PBE run on SrAg4PbO4 in No. 5 finished: B0 = 34 GPa
PBEsol run on B2 MgLi finished: B0 = 26 GPa
r²SCAN run on ScInGa2O6 in No. 164 finished: B0 = 201 GPa
r²SCAN run on β-scandium finished: B0 = 55 GPa; vs experiment: Sc (hcp, P63/mmc): bulk modulus 58.4 GPa (298 K)
PET-OMat-S (machine-learned potential) run on Pt6SiGe2 in No. 174 finished: B0 = 179 GPa
PBE run on face-centered cubic silver finished: B0 = 91 GPa; vs experiment: bulk modulus 103.6 GPa (single crystal, from (C11+2C12)/3, ultrasonic)
r²SCAN run on VRh3 in No. 221 finished: B0 = 280 GPa
PET-OMat-S (machine-learned potential) run on trigonal tellurium (remark: doubtful: it relaxed to a cell whose proportions differ from the given one's by over 8%) finished: B0 = 24 GPa; vs experiment: bulk modulus 24 GPa
PET-OMat-S (machine-learned potential) run on YSc3AlN5 in R3m finished: B0 = 191 GPa
PBEsol run on KZn2Ga in No. 216 (remark: doubtful: the cell is unstable against strain in DFT) finished: B0 = 30 GPa
PBE run on zinc-blende gallium phosphide in No. 216 finished: B0 = 75 GPa; vs experiment: bulk modulus 89.3 GPa
PBE run on TlIn2P3 in No. 119 finished: B0 = 54 GPa